Computed values

Crystal, Case, Theory, Remark, Result
"TiN(111), with a full layer of O in the places of the next N, and H on one O in three, carrying the product of Ru(chd)(CO)3 → Ru(chd)(CO)2* + CO", "reaction Ru(chd)(CO)2* + H2 → Ru(chd)(CO)(H2)* + CO, 0.93 nm² cell, gas at 10 Pa", transition-state theory on optB88-vdW//r²SCAN+rVV10, not checked against measurements; the ligand could probably leave far faster unaided; the saddle may be that of another motion; with estimated vibrations, "log10 of the net rate per site in s⁻¹, ignoring competing reactions (150 °C) -16.3; log10 of the net rate per site in s⁻¹, ignoring competing reactions (250 °C) -12.7; log10 of the net rate per site in s⁻¹, ignoring competing reactions (350 °C) -10.2; log10 of the net rate per site in s⁻¹, ignoring competing reactions (450 °C) -8.4"
amorphous HfO2 film surface with an areal OH density of 6.7/nm², "reaction O-H* + HfCl4 → O-HfCl3* + HCl at a full inhibitor layer of benzoic acid (bound by PhCOOH + OH* → C7H5O2* + H2O; 5.0 per nm²), cell footprint 1.19 nm², gas pressure set to 10 Pa", transition-state theory on HSE06-D3(BJ)//r²SCAN+rVV10, "not checked against measurements; from a constrained structure, not a true saddle; one patch of a glass that a learned potential made; the final products' energy is unknown; with estimated vibrations", "log10 of the net rate per site in s⁻¹, ignoring competing reactions (150 °C) -43.6; log10 of the net rate per site in s⁻¹, ignoring competing reactions (250 °C) -35.5; log10 of the net rate per site in s⁻¹, ignoring competing reactions (350 °C) -30.0"
clean (110) surface of tungsten, "reaction HfCpCl3 → C5H4Cl3Hf* + H* (by C-H scission; HfCpCl3 = trichloro(cyclopentadienyl)hafnium) at a full inhibitor layer of butanethiol (bound by BuSH → C4H9S* + ½ H2; 6.1 per nm²), less one molecule per cell,, cell footprint 1.48 nm², gas pressure set to 10 Pa", transition-state theory on rev-vdW-DF2//r²SCAN+rVV10, "not checked against measurements; assumes that the H is carried off; the inhibitors move aside, over an unknown barrier; the reference layer relaxed to a lower form; with estimated vibrations", "log10 of the net rate per site in s⁻¹, ignoring competing reactions (150 °C) -14.2; log10 of the net rate per site in s⁻¹, ignoring competing reactions (250 °C) -11.9; log10 of the net rate per site in s⁻¹, ignoring competing reactions (350 °C) -10.2"
clean (0001) surface of ruthenium, "reaction Ru(acac)3 → Ru(acac)2* + acac* (Ru(acac)3 = tris(acetylacetonato)ruthenium) at a full inhibitor layer of bis(dimethylamino)dimethylsilane (bound by SiMe2(NMe2)2 → SiC6H17N2* + ½ H2; 1.9 per nm²), less one molecule per cell,, cell footprint 1.57 nm², gas pressure set to 10 Pa", transition-state theory on rev-vdW-DF2//r²SCAN+rVV10, "not checked against measurements; from a constrained structure, not a true saddle; the product can fall back, so it assumes a further step that takes 1 s; the top may be a constrained point on the way into the layer; with estimated vibrations", "log10 of the net rate per site in s⁻¹, ignoring competing reactions (150 °C) -11.4; log10 of the net rate per site in s⁻¹, ignoring competing reactions (250 °C) -10.6; log10 of the net rate per site in s⁻¹, ignoring competing reactions (350 °C) -10.2"
"amorphous SiO2 with 4.1 OH per nm², carrying the product of O-H* + CoCp2 → O-Co(C5H5)* + CpH", "reaction Co(C5H5)* + H2 → CoH* + CpH, 1.45 nm² cell, gas at 10 Pa", transition-state theory on ωB97M-V//r²SCAN+rVV10, "not checked against measurements; a spin crossing wasn't calculated; one patch of a glass that a learned potential made; the precursor's own reaction is doubtful; the product can fall back, so it assumes a further step that takes 1 s; the slab has a lower form", "log10 of the net rate per site in s⁻¹, ignoring competing reactions (150 °C) -14.9; log10 of the net rate per site in s⁻¹, ignoring competing reactions (250 °C) -10.7; log10 of the net rate per site in s⁻¹, ignoring competing reactions (350 °C) -7.9; log10 of the net rate per site in s⁻¹, ignoring competing reactions (450 °C) -6.1"
clean (111) surface of copper, "reaction Mn(iPr-amd)2 → C16H33MnN4* + H* (by C-H scission; Mn(iPr-amd)2 = bis(N,N'-diisopropylacetamidinato)manganese), cell footprint 1.48 nm², gas pressure set to 10 Pa", transition-state theory on optB88-vdW//r²SCAN+rVV10, r2SCAN+rVV10 missed its lab check on sticking probabilities; assumes that the H is carried off; crowded by its periodic images; the adsorbed molecule has a nearly broken bond; with estimated vibrations, "log10 of the net rate per site in s⁻¹, ignoring competing reactions (150 °C) 2.0; log10 of the net rate per site in s⁻¹, ignoring competing reactions (250 °C) 4.0; log10 of the net rate per site in s⁻¹, ignoring competing reactions (350 °C) 4.0; log10 of the net rate per site in s⁻¹, ignoring competing reactions (450 °C) 3.6"